Calculated properties

Compound  Case  Functional  Remark  ¹⁷O C_Q [MHz]
non-crystalline InGaZnO₄ formed by cooling at 270 kelvin per picosecond  O atom (bonded to 2 In and 2 Zn at 1.90 to 2.38 Å), quenched sample no. 1, free of defects  LAK on r2SCAN geometries  such values missed their lab check; a learned potential made the glass  3.06